Computed values

## V₁₁Al in No. 71
r²SCAN results
field gradient Vzz (Al): 0.24 ×10²¹ V/m²
field gradient's asymmetry (Al): 0.12
quadrupole coupling size (Al): 0.842 MHz
highest NQR line (Al): 0.252 MHz

## C6H16Cl2N2Pd in Cc
HSE results
calculated least direct gap: 4.13 eV
calculated band gap with spin-orbit coupling: 4.03 eV

## CsK₂InBr₆ in No. 146
r²SCAN+rVV10 results
volume: 38.8 Å³ per atom

## Ta₁₄AuS₂ in No. 148
r²SCAN results
elastic constant (C15): 2.2 GPa

## germanium arsenide in No. 166
r²SCAN+rVV10 results
interband onset: 1.60 eV
sunlight absorbed by an opaque piece: 62 %
daylight through a 10 nm film: 39 %
width of hyperbolic range: 0.00 eV
mean interband ε2 from 800 to 2500 nm: 0.27

## Mg₃Rh₄In in No. 166
r²SCAN results
nearest neighbours (Mg–Rh): 2.66 Å
nearest neighbours (Rh–In): 2.71 Å

## Sr₂CoPdO₆ in No. 2
r²SCAN+U results
electron density of states mass: 8.1 m_e
effective density of conduction states at 300 K: 5.8e+20 per cm³
distance to the next conduction band of its spin: 0.83 eV
hole mass: 8.4 m_e
hole density of states mass: 6.2 m_e
effective density of valence states at 300 K: 3.9e+20 per cm³

## Ca3Rh8In in R3m
r²SCAN results
volume: 17.2 Å³ per atom

## TiCu₂Zn in No. 123
r²SCAN results
electrons per atom (filled shells, Ti 3d): 3.0
band centre from the Fermi level (filled shells, Ti 3d): -1.68 eV
electrons per atom (filled shells, Cu 3d): 9.7
band centre from the Fermi level (filled shells, Cu 3d): -3.38 eV
electrons per atom (filled shells, Zn 3d): 10
band centre from the Fermi level (filled shells, Zn 3d): -7.63 eV

## Rb₂RaU₂O₇ in No. 139
r²SCAN+U results
sizes of spin moments (with spin-orbit coupling, U): 0.79 μB

## Mg₂Pt₃O₈ in No. 12
r²SCAN results
nearest neighbours (Mg–O): 1.96 Å
nearest neighbours (Pt–O): 1.99 Å

## Ba2Rh3Bi5 in Ibam
r²SCAN+rVV10 results
states at the Fermi level per eV per atom of its element (Ba 5d): 0.22
states at the Fermi level per eV per atom of its element (Rh 4d): 0.57
states at the Fermi level per eV per atom of its element (Bi 6s): 0.042
states at the Fermi level per eV per atom of its element (Bi 6p): 0.32